Within PET-OMat-S (machine-learned potential), AlCoRhNi (space group Pmmm) (remark: doubtful: the cell and its end members may not have kept one structure) is found to have an alloy formation enthalpy from the P4/mmm parent compounds AlCo2Ni and AlRh2Ni of 32.58 meV atom⁻¹.